Calculated properties

With GGA-PBEsol, we obtain for MgZnO2 [P4mm] (under uniaxial strain of -1.5% in the [001] direction) an avg. transverse strain ε_T of 0.492 %.